Computed values

Q: What does r²SCAN+rVV10 with HSE06 band edges give for Se on Bi's site in LaBi3Se6 (P21/m) (site 2e at 0.97 0.25 0.69, in the growth that favours it most) (remark: further charges may be stable)?
A: The formation energy at the VBM for charge state +1 is 1.63 eV, the formation energy at the VBM for charge state 0 is 2.37 eV and the formation energy at the VBM for charge state -1 is 3.10 eV.

Q: What does r²SCAN with HSE06 band edges give for Li on La's site in Li5La5Si4N12 (P-4b2) (site 2d at 0 0.5 0.5) (remark: further charges may be stable)?
A: The number of unpaired electrons per defect of charge +2 is 2, the number of unpaired electrons per defect of charge 0 is 2, the number of unpaired electrons per defect of charge -1 is 1 and the number of unpaired electrons per defect of charge -2 is 0.00.

Task: estimate the r²SCAN+rVV10 result for Ba2Bi2O2Se3 (C2/m).
Answer: minimum bismuth–oxygen bond distance d_min 2.08 angstrom, minimum barium–oxygen bond distance d_min 2.60 angstrom and minimum bismuth–selenium bond distance d_min 2.91 angstrom

Q: What does DFT-HSE06 give for the (0001) surface of BaHfV2O8 (P-3m1) (ending in half a plane of Ba over O, from the bulk band edges)?
A: The CBM depth below vacuum is 1.90 eV.

Q: What does r²SCAN with HSE06 band edges give for S on the Se site (SSe) in Cu2HgGeSeS3 (Cm) (in the growth that favours it most)?
A: The formation energy at the VBM for charge state 0 is -0.08 eV.

Task: estimate the DFT-r2SCAN result for F migration by the vacancy mechanism in CaF2 (fluorite-type, charge +1).
Answer: migration energy for a single jump over the shortest distance (2.72 Å) 0.28 eV

Q: What does r²SCAN+rVV10 with HSE06 band edges give for H in an interstitial position (H(i)) in Mg2HgZnSe4 (I-42m) (in the growth that favours it most)?
A: The formation energy at the VBM for charge state +1 is 0.24 eV and the formation energy at the VBM for charge state -1 is 3.75 eV.

Task: estimate the r²SCAN with HSE06 band edges result for N on O's site in Sr3InRhO6 (R-3c) (in the growth that favours it most).
Answer: formation energy at the VBM for charge state +1 3.79 eV, formation energy at the VBM for charge state 0 2.88 eV and formation energy at the VBM for charge state -1 4.63 eV

Q: What does DFT-r2SCAN give for a (111)-oriented surface of DyIr2B2 (Fddd) (terminated by Dy over B)?
A: The work function is 3.54 eV.

Q: What does DFT-r2SCAN give for a (11-20)-oriented surface of ordered ZnSe0.75S0.25 (R3m) (terminated by Zn4Se3S over Zn4Se3S, from the bulk band edges)?
A: The CBM depth below vacuum is 4.02 eV.

Task: estimate the r²SCAN+rVV10 with HSE06 band edges result for Cd on the Cs site (CdCs) in CsErCdTe3 (Cmcm) (remark: 4f levels left out).
Answer: E(+1/0) - E_VBM 0.61 eV, E_CBM - E(+1/0) 1.59 eV, E(0/-1) - E_VBM 0.93 eV and E_CBM - E(0/-1) 1.26 eV

Q: What does DFT-HSE06 give for a (22-1)-oriented surface of C10H10Cl4MnN2 (C2/c) (terminated by H (out of HCl) over half a layer of H, Cl (out of HCl) and CH, from the bulk band edges)?
A: The CBM depth below vacuum is 4.02 eV.

Q: What does DFT-r2SCAN give for a (110)-oriented surface of α-barium aluminum pentafluoride (terminated by half a layer of F over F)?
A: The filled surface-state level above E_v is 0.53 eV, the energy separation of unfilled surface states below the conduction-band bottom is 0.33 eV and the azimuthally averaged tensile surface stress is 0.4 N/m.

Task: estimate the r²SCAN with HSE06 band edges result for a vacancy on the Nb sublattice (VNb) in Nb3Sb2Te5 (I-43m) (remark: further charges may be stable).
Answer: E(-1/-2) - E_VBM 0.86 eV and E_CBM - E(-1/-2) 0.39 eV

Q: What does DFT-HSE06 give for a (001)-oriented surface of BaCaCuO3 (C2/m) (terminated by Ba over O, from the bulk band edges) (remark: The ionisation energy lies outside the usual range, so it may be wrong)?
A: The CBM depth below vacuum is -0.38 eV.

Task: estimate the r²SCAN with HSE06 band edges result for Se on the Si site (SeSi) in Ag2BeSiSe4 (I-4) (in the growth that favours it most) (remark: further charges may be stable).
Answer: midgap formation energy 1.56 eV